Calculated properties

At the r2SCAN meta-GGA level, the (001) surface of CaAlSiN3 (P21) (ending in 2 N over AlSi, from the bulk band edges) shows an electron affinity of 3.28 eV.

At the r2SCAN with HSE06 band edges level, a lanthanum dopant on a calcium site (La_{Ca}) in CaZnSi2O6 clinopyroxene (at the allowed chemical potentials that minimize its formation energy) (remark: further charges may be stable) shows a formation energy with Fermi level in mid gap of 0.22 eV.